Calculated properties

At the r²SCAN level, CaAuIn₃ (P2₁/m, monoclinic) shows an unscreened free-electron (Drude) plasma energy of 4.45 eV, a smallest principal Drude plasma energy ħω_p of 3.79 eV, a lowest bulk plasmon energy of 10.92 eV, a −ε_1/ε_2 at 633 nm of 0.41, an absorptance averaged over the solar spectrum in the opaque limit of 33 % and a luminous transmittance T_lum for a 10 nm thin film of 18 %.
According to r²SCAN, ordered AuGa₀.₅Al₀.₅ (R3m, rhombohedral) has a spectral extent of optical hyperbolicity of 0.00 eV and an average imaginary part of the interband relative permittivity (800–2500 nm) of 48.
According to r²SCAN, PuFeC₂ (P4/nmm, tetragonal) has a total magnetic moment per atom of 0.0 μ_B/atom.
According to r²SCAN, TaMnIrGa (F4̄3m, cubic) has a theoretical smallest same-k valence-to-conduction gap with SOC of 0.69 eV.
At the r²SCAN level, Y₂ZnGa₂ (P4/mbm, tetragonal) shows a spectral extent of optical hyperbolicity of 0.00 eV and an average imaginary part of the interband relative permittivity (800–2500 nm) of 33.
According to r²SCAN, Zr₄Mo₂Sn₃C₃ (C2/c, monoclinic) has an ω_p of 3.09 eV, an RMS Fermi velocity of 3.47 ×10⁵ m/s, a ρ_0 × λ of 19.9 ×10⁻¹⁶ Ω m², an ω_p,min of 1.88 eV, a Drude plasma energy (maximum over directions) of 3.66 eV and a figure of merit ρλ along the optimal transport axis of 14.7 ×10⁻¹⁶ Ω m².
At the r2SCAN+rVV10 level, LaFe (R3̄m, rhombohedral) shows a real permittivity ε′ at 633 nm of -1.8 and an imaginary part of the dielectric constant at a wavelength of 633 nm of 22.
At the r²SCAN level, LiSrRu₂O₈ (C2/m, monoclinic) shows an average QTAIM atomic volume of Li of 3.1 Å^3, an average QTAIM atomic volume of Sr of 17.7 Å^3, an average QTAIM atomic volume of Ru of 12.2 Å^3 and an average QTAIM atomic volume of O of 16.5 Å^3.
At the r2SCAN shifted to the HSE06 gap level, WO₃ (P2₁2₁2₁, orthorhombic) shows a long-wavelength index of refraction of 2.28, an ε_∞ of 5.22, a n(589 nm) of 2.39, a birefringence in the long-wavelength limit of 0.147, a double refraction for 589 nm light of 0.187 and an Abbe's number of 16. Measurements on WO3 (P21/c) find a refractive index of 2.5 (single crystal, 298 K, mean of principal indices, modified Chaulnes method), an electronic permittivity of 5 (300 K) and a size of the birefringence of 0.42 (single crystal, 298 K, maximum birefringence, modified Chaulnes method).
According to HSE06, EuBr₃·6H₂O (P2/c, monoclinic) has a theoretical direct gap E_g^dir of 2.19 eV.
At the r2SCAN+rVV10 level, C₅H₅CoN₅O₃ (P1̄, triclinic) shows an energy above the convex hull of 248 meV/atom, a cohesive energy of the solid of 4.90 eV atom⁻¹ and a crystallographic density D_x of 2.23 g/cm3.
At the HSE06 level, NaAg₂SbCl₆ (R3, rhombohedral) shows a theoretical E_gap of 4.1 eV.
According to r²SCAN, Ru2HfAl (P4/mmm) has a zz component of the Ru electric-field-gradient tensor in its principal axis system of -5.68 ×10²¹ V/m², a η_Q(Ru) of 0.02, a Ru quadrupolar coupling constant C_Q (absolute value) of 63.2 MHz, a maximum ruthenium nuclear quadrupole resonance (NQR) frequency of 19.0 MHz, a zz component of the Hf electric-field-gradient tensor in its principal axis system of 2.57 ×10²¹ V/m² and a η_Q(Hf) of 0.00.
At the r²SCAN level, Ta₅VMn₄ (P4/mmm, tetragonal) shows a ρ × λ (worst axis) of 22.6 ×10⁻¹⁶ Ω m².
According to r2SCAN+rVV10, KCaSbI₆ (P312, trigonal) has a ΔE(VB1–VB2) of 0.22 eV.
At the r²SCAN level, La₄Mg₃Ni (P4/mmm, tetragonal) shows a shortest La–Ni distance of 3.10 Å and a shortest La–Mg distance of 3.42 Å.